First-principles data

| formula | system | theory | remark | log10 of the forward reaction rate per site in s⁻¹ at unit coverages and 200 °C | log10 of the forward reaction rate per site in s⁻¹ at unit coverages and 300 °C | log10 of the forward reaction rate per site in s⁻¹ at unit coverages and 400 °C |
|---|---|---|---|---|---|---|
| Langmuir–Hinshelwood step H2* + O* → OH* + H* on the (110) surface of Mo precovered with 10.7 O per nm² | 1.12 nm² cell | harmonic transition-state theory on optB88-vdW//rev-vdW-DF2 | the same calculation in rev-vdW-DF2 missed its lab check on clean surfaces' barriers; the layer has a lower arrangement that the search missed; the layer rearranges into a higher form than its reference, and a lower one may exist | -1.3 | 1.1 | 2.9 |